Calculations on Sr$_{5}$Ca$_{2}$Mg (Pbam, orthorhombic) with r2SCAN meta-GGA yield an average atomic basin volume of strontium from Bader analysis of 35.2 Å³, an average atomic basin volume of calcium from Bader analysis of 68.1 Å³ and an average atomic basin volume of magnesium from Bader analysis of 74.6 Å³.
With r2SCAN meta-GGA, we obtain for Ir$_{5}$Zn (P4/mmm, tetragonal) an average atomic basin volume of iridium from Bader analysis of 14.8 Å³ and an average atomic basin volume of zinc from Bader analysis of 10.4 Å³.
Calculations on Li$_{4}$GaAl$_{3}$O$_{8}$ (R$\bar{3}$m, rhombohedral) with r2SCAN meta-GGA yield an average atomic basin volume of lithium from Bader analysis of 2.9 Å³, an average atomic basin volume of gallium from Bader analysis of 6.6 Å³, an average atomic basin volume of aluminum from Bader analysis of 3.1 Å³ and an average atomic basin volume of oxygen from Bader analysis of 13.0 Å³.
Calculations on Ta$_{2}$FePdSn$_{2}$ (I$\bar{4}$2d, tetragonal) with r2SCAN meta-GGA yield an average atomic basin volume of tantalum from Bader analysis of 16.6 Å³, an average atomic basin volume of iron from Bader analysis of 15.5 Å³, an average atomic basin volume of palladium from Bader analysis of 21.0 Å³ and an average atomic basin volume of tin from Bader analysis of 21.1 Å³.
Calculations on NaYSn$_{2}$Cl$_{8}$ (P2/m, monoclinic) with r2SCAN+rVV10 yield an average atomic basin volume of sodium from Bader analysis of 9.4 Å³, an average atomic basin volume of yttrium from Bader analysis of 14.0 Å³, an average atomic basin volume of tin from Bader analysis of 22.4 Å³ and an average atomic basin volume of chlorine from Bader analysis of 33.9 Å³.
With r2SCAN meta-GGA, we obtain for Sr$_{3}$Rh$_{2}$Pd$_{2}$As$_{4}$ (P$\bar{3}$m1, trigonal) an average atomic basin volume of strontium from Bader analysis of 18.9 Å³, an average atomic basin volume of rhodium from Bader analysis of 21.5 Å³, an average atomic basin volume of palladium from Bader analysis of 23.8 Å³ and an average atomic basin volume of arsenic from Bader analysis of 24.8 Å³.
With r2SCAN meta-GGA, we obtain for Sc12Co6Ge (Im-3) an average atomic basin volume of scandium from Bader analysis of 13.6 Å³, an average atomic basin volume of cobalt from Bader analysis of 23.5 Å³ and an average atomic basin volume of germanium from Bader analysis of 37.3 Å³.
With r2SCAN meta-GGA, we obtain for LaNi$_{2}$Au$_{3}$ (P6/mmm, hexagonal) an average atomic basin volume of lanthanum from Bader analysis of 21.5 Å³, an average atomic basin volume of nickel from Bader analysis of 13.1 Å³ and an average atomic basin volume of gold from Bader analysis of 20.3 Å³.
With r2SCAN meta-GGA, we obtain for Y$_{2}$RhAl$_{3}$ (R$\bar{3}$m, rhombohedral) an average atomic basin volume of yttrium from Bader analysis of 16.1 Å³, an average atomic basin volume of rhodium from Bader analysis of 28.7 Å³ and an average atomic basin volume of aluminum from Bader analysis of 17.9 Å³.
Calculations on Y$_{3}$Au$_{2}$Zn$_{2}$Si$_{4}$ (Immm, orthorhombic) with r2SCAN meta-GGA yield an average atomic basin volume of yttrium from Bader analysis of 15.6 Å³, an average atomic basin volume of gold from Bader analysis of 27.5 Å³, an average atomic basin volume of zinc from Bader analysis of 15.3 Å³ and an average atomic basin volume of silicon from Bader analysis of 19.4 Å³.
With r2SCAN meta-GGA, we obtain for Y$_{4}$RuGa$_{12}$ (Im$\bar{3}$m, cubic) an average atomic basin volume of yttrium from Bader analysis of 15.4 Å³, an average atomic basin volume of ruthenium from Bader analysis of 20.9 Å³ and an average atomic basin volume of gallium from Bader analysis of 19.3 Å³.
Calculations on C8H15ClFNO4 (P-1) with r2SCAN+rVV10 yield an average atomic basin volume of carbon from Bader analysis of 7.2 Å³, an average atomic basin volume of hydrogen from Bader analysis of 5.5 Å³, an average atomic basin volume of oxygen from Bader analysis of 16.0 Å³, an average atomic basin volume of nitrogen from Bader analysis of 13.1 Å³, an average atomic basin volume of chlorine from Bader analysis of 34.3 Å³ and an average atomic basin volume of fluorine from Bader analysis of 14.5 Å³.